Simulation summary

Crystal; Space group; System; Method; Remark; Result
fluorite calcium fluoride; -; F-site S (SF), growth conditions most conducive to defect formation; r2SCAN with HSE06 band edges; further charges may be stable; ΔHf (EF = E_VBM + Eg/2) 3.68 eV
β-silicon nitride; -; pair made of Si-site B and an interstitial O atom (B_Si–O_i); HSE; "the host may rearrange around B_Si–O_i(-3); B_Si–O_i can rearrange into a lower defect"; "(1-/3-) transition level above the valence band 3.06 eV; (1-/3-) transition level below the conduction band 2.71 eV"
Al4SbAs3(100); P-43m; half a layer of SbAs termination above 2 Al; r2SCAN+rVV10; -; "offset of occupied surface levels above the VB edge 0.21 eV; scalar surface stress ½ Tr f (positive if tensile) 1.5 N/m"
PdPt3Cu2 intermetallic; P-3m1; (10-10) surface, PtCu termination above PdPt; r²SCAN; -; site-projected magnetic moment of the outermost Pd atoms 0.17 Bohr magnetons
Zn2Ni3O8 (zinc nickel oxide); P63mc; (10-10) surface, half a layer of O termination above O; r2SCAN+U; -; vacuum work function 6.8 eV
Ga3AlSb4; P-43m; neutral Ga vacancy, Ga-rich; r2SCAN+rVV10; -; ΔEf 2.4 eV
Mg2SnSiP4(110); I-4; MgSiP2 termination above P, from the bulk band edges; r²SCAN; -; valence band maximum below the vacuum level 5.8 eV
SrY2Si3O10; P-1; Y-site Zr (ZrY), Wyckoff site 2i, x = 0.34, y = 0.24, z = 0.69; r2SCAN with HSE06 band edges; -; "unpaired electron count at charge +1 0.00; unpaired electron count at charge 0 1; unpaired electron count at charge -1 0.00; unpaired electron count at charge -2 1"
YSc2In3Se6; C2/m; N on Se's site, site 8j at 0.24 0.17 0.21, in the growth that favours it most; r2SCAN+rVV10 with HSE06 band edges; -; ΔHf (EF = E_VBM + Eg/2) 0.64 eV
CaAgO2; Cmme; (010) surface, ending in AgO over CaO; r²SCAN; -; vacuum work function 5.6 eV
HfTiO4; I41/a; Dy on Hf's site; r2SCAN with HSE06 band edges; -; "number of unpaired electrons outside 4f shells in charge state +1 0.00; number of unpaired electrons outside 4f shells in charge state 0 1; number of unpaired electrons outside 4f shells in charge state -1 0.00"
Ruddlesden–Popper bilayer strontium ruthenate(101); I4/mmm; half a layer of Sr termination above O, Sr and O; r²SCAN; -; site-projected magnetic moment of the outermost Ru atoms 1.77 Bohr magnetons
LaZn3As3 (lanthanum zinc arsenide); Pnma; Zn-on-La antisite (ZnLa); HSE; -; "(0/1-) acceptor level above the valence band 0.00 eV; (0/1-) acceptor level below the conduction band 0.44 eV"
M-terbium tantalate; -; Tb-site Mg (MgTb); DD-RSH-CAM; 4f levels left out; "(3+/2+) triple donor level above the valence band 1.76 eV; (3+/2+) triple donor level below the conduction band 5.21 eV; (2+/1-) transition level above the valence band 1.83 eV; (2+/1-) transition level below the conduction band 5.14 eV"
Cu2GeS3 (copper germanium sulfide); Imm2; S-site N (NS), Wyckoff site 2b, x = 0, y = 0.5, z = 0.26, growth conditions minimizing the defect formation energy; r2SCAN with HSE06 band edges; -; ΔHf (EF = E_VBM + Eg/2) 2.19 eV
baddeleyite (zirconia); -; interstitial Ni atom (Ni_i); r2SCAN with HSE06 band edges; further charges may be stable; "zero-phonon transition energy for hole capture by the q = +1 defect 2.80 eV; relaxation energy for hole capture in charge state +1 1.08 eV; mean phonon energy Eph for capture of a hole by the +1 charge state 63 meV; lower bound on the electron–phonon coupling strength (Huang–Rhys S) for hole capture at defect charge +1 17.3; ΔEb (classical, nonradiative hole capture, q = +1) 0.68 eV; luminescence band maximum for radiative capture of a hole by the defect with charge +1 1.72 eV"